Calculated properties

When B12Br12Cs2 (space group #148) is calculated with r2SCAN+rVV10, the elastic stiffness constant C15 is -0.8 GPa.